First-principles data

Within r2SCAN meta-GGA, the (101) surface of tetragonal AgCsF3 (I4/mcm, No. 140) (top layer half a layer of F, then half a layer of Ag, half a layer of F and CsF, from the bulk band edges) is found to have a VBM depth below vacuum of 6.32 eV.

Within r2SCAN meta-GGA, the (11-1) surface of monoclinic As3Be2PSn2 (C2, No. 5) (top layer As, then Be, from the bulk band edges) is found to have a VBM depth below vacuum of 5.08 eV.

Within HSE06 hybrid DFT, the (110) surface of triclinic Bi4O7 (P-1, No. 2) (top layer Bi, then O, from the bulk band edges) is found to have a VBM depth below vacuum of 5.54 eV.

Within r²SCAN+rVV10, the (001) surface of C12H12CdN12 (P-1) (ending in H (out of CH) over N, C, H, C, NH, H, C, NH, C, H, H, C, NH, C, H, NH, C, H, C, N, N, CH and C, from the bulk band edges) is found to have a VBM depth below vacuum of 6.32 eV.

Within HSE06 hybrid DFT, the (100) surface of C11H10Cl2CuIN2S2 (P-1) (ending in H (out of CH) over S (out of CS), C (out of CH), H (out of CH), H, C, S, C (out of CS), C, C (out of CH) and H, from the bulk band edges) is found to have a VBM depth below vacuum of 4.73 eV.

Within HSE06 hybrid DFT, the (01-18) surface of tetradymite-type Sb2SeTe2 (top layer Te, then Sb, from the bulk band edges) is found to have a VBM depth below vacuum of 4.64 eV.

Within HSE06 hybrid DFT, the (10-1) surface of triclinic O24Sc7V9 (P1, No. 1) (top layer Sc, then Sc2O5, from the bulk band edges) is found to have a VBM depth below vacuum of 4.38 eV.

Within HSE06 hybrid DFT, the (010) surface of orthorhombic O3SrZr (Pnma, No. 62) (top layer SrO, then O, from the bulk band edges) is found to have a VBM depth below vacuum of 5.07 eV.

The (010) surface of monoclinic Cs3O12S3Yb (Cc, No. 9) (top layer CsO, then Cs, from the bulk band edges) was studied in r2SCAN meta-GGA, where its VBM depth below vacuum equals 6.06 eV.

The (001) surface of orthorhombic BiMoO8PRb2 (Ibca, No. 73) (top layer 2 O, then Mo, from the bulk band edges) was studied in HSE06 hybrid DFT, where its VBM depth below vacuum equals 6.98 eV.

Within r²SCAN+rVV10, the (1110) surface of tetragonal Cd2Hg2Se5Zn (I-4m2, No. 119) (top layer Cd2Hg2Se5Zn, then Cd2Hg2Se5Zn, from the bulk band edges) is found to have a VBM depth below vacuum of 5.64 eV.

Within HSE06 hybrid DFT, the (021) surface of monoclinic ordered Mg0.125Zn0.875O (Cm, No. 8) (top layer Zn4O4, then MgZn3O4, from the bulk band edges) is found to have a VBM depth below vacuum of 7.06 eV.

The (001) surface of Ba3Er2Cu2PtO10 (C2/m) (ending in half a plane of O over Cu, ErO2, Ba, ErO2, Cu, 2 O and O, from the bulk band edges) was studied in HSE06 hybrid DFT (remark: 4f levels left out), where its VBM depth below vacuum equals 6.13 eV.

Within r²SCAN+rVV10, the (010) surface of orthorhombic Br3CsCu2 (Cmcm, No. 63) (top layer Cs, then Br, from the bulk band edges) is found to have a VBM depth below vacuum of 4.43 eV.

The (101) surface of tetragonal AgCuIn2Te4 (I-4, No. 82) (top layer Te, then In and Te, from the bulk band edges) was studied in r²SCAN+rVV10, where its VBM depth below vacuum equals 5.05 eV.

Within r2SCAN meta-GGA, the (101) surface of Ge (P43212) (ending in Ge over 2 Ge, from the bulk band edges) is found to have a VBM depth below vacuum of 5.38 eV. In experiments on Ge (phase not stated), the ionisation energy is 4.8 eV (photothreshold).

Within HSE06 hybrid DFT, the (010) surface of perovskite CrO3Tl (top layer O, then Cr, from the bulk band edges) is found to have a VBM depth below vacuum of 6.66 eV.

The (001) surface of monoclinic InO6Sr2Ta (C2/m, No. 12) (top layer half a layer of In, then O, from the bulk band edges) was studied in r2SCAN meta-GGA, where its VBM depth below vacuum equals 4.79 eV.

The (010) surface of gamma-O7Si2Y2 (top layer O, then O and Y, from the bulk band edges) was studied in r2SCAN meta-GGA, where its VBM depth below vacuum equals 7.23 eV.

Within HSE06 hybrid DFT, the (100) surface of orthorhombic CsPPbSe4 (Pnma, No. 62) (top layer Cs, then Se, from the bulk band edges) is found to have a VBM depth below vacuum of 4.05 eV.

The (100) surface of In3AlSb4 (P-43m) (ending in half a plane of In over 2 Sb, from the bulk band edges) was studied in r²SCAN+rVV10, where its VBM depth below vacuum equals 4.58 eV.

The (10-14) surface of rhombohedral Ba3IrMn2O9 (R-3m, No. 166) (top layer 2 O, then Ba, from the bulk band edges) was studied in r2SCAN meta-GGA, where its VBM depth below vacuum equals 4.25 eV.

The (001) surface of monoclinic Cu2Fe2Ge4O13 (P2_1/m, No. 11) (top layer 2 O, then Ge, from the bulk band edges) was studied in r²SCAN+U, where its VBM depth below vacuum equals 8.30 eV.

Within r2SCAN meta-GGA, the (01-12) surface of skutterudite Co2Ge3S3 (R-3, No. 148) (top layer Ge2S2, then Co2GeS, from the bulk band edges) is found to have a VBM depth below vacuum of 4.84 eV.

Within HSE06 hybrid DFT, the (010) surface of monoclinic Zn(NO3)2·2H2O (P2_1/c, No. 14) (top layer O, then O, N, H, half a layer of O, H and Zn, from the bulk band edges) is found to have a VBM depth below vacuum of 8.52 eV.

The (101) surface of tetragonal Cu4Te4Ti (I-42m, No. 121) (top layer half a layer of Cu, then Te, from the bulk band edges) was studied in HSE06 hybrid DFT, where its VBM depth below vacuum equals 5.09 eV.

Within r²SCAN+rVV10, the (100) surface of cubic ordered InAs0.75P0.25 (P-43m, No. 215) (top layer half a layer of As, then 2 In, from the bulk band edges) is found to have a VBM depth below vacuum of 5.17 eV.

Within HSE06 hybrid DFT, the (010) surface of orthorhombic LaO11Sr2Ta3 (Immm, No. 71) (top layer half a layer of O, then half a layer of O and Sr2LaTa3O3, from the bulk band edges) is found to have a VBM depth below vacuum of 8.14 eV.

The (010) surface of orthorhombic MoO4Sc (Pbcn, No. 60) (top layer 2 O, then Mo, from the bulk band edges) was studied in HSE06 hybrid DFT, where its VBM depth below vacuum equals 5.37 eV.

The (311) surface of AlNb4Te4Se4 (F-43m) (ending in Nb over Se, Se (out of TeSe2) and Nb, from the bulk band edges) was studied in r²SCAN+rVV10, where its VBM depth below vacuum equals 4.51 eV.

The (11-20) surface of hexagonal K6MgO4 (P6_3mc, No. 186) (top layer K, then KO, from the bulk band edges) was studied in HSE06 hybrid DFT (remark: The ionisation energy lies outside the usual range, so it may be wrong), where its VBM depth below vacuum equals 2.23 eV.

Within r2SCAN meta-GGA, the (001) surface of monoclinic NaNd2O6Os (P2_1/c, No. 14) (top layer half a layer of Nd, then O, O, O, NaOs, O, O, O, 2 Nd and O, from the bulk band edges) (remark: 4f levels left out) is found to have a VBM depth below vacuum of 2.86 eV.